First-principles data

Q: What does DFT-LDA give for NiRuPt₂Si₄ [Pm]?
A: The calculated band gap is 0.00 eV.

Q: What does HSE06 hybrid DFT give for ordered Li₃Pb₂Ta₀.₅Nb₀.₅N₄ [C2]?
A: The calculated band gap is 2.29 eV.